First-principles data

| Formula | Space group | Case | Theory | Computed energy gap [eV] |
|---|---|---|---|---|
| ScGaAl2N4 | P-42m, no. 111 | (001) biaxial strain, ε = +1.2% | DFT-HSE06 | 4.3 |